First-principles data

Calculations on intermetallic Ca$_{6}$Zn$_{2}$In (Immm, no. 71) with r2SCAN+rVV10 yield a bulk modulus of 28 GPa.

Calculations on Sc2NiS (Cmcm) with r2SCAN yield a bulk modulus of 104 GPa.

Calculations on tricalcium aluminate (I4/mmm, no. 139) with r2SCAN+rVV10 yield a bulk modulus of 153 GPa.

Calculations on the scandium indium telluride ScInTe$_{3}$ (Cmc2$_{1}$, no. 36) with r2SCAN+rVV10 yield a bulk modulus of 27 GPa.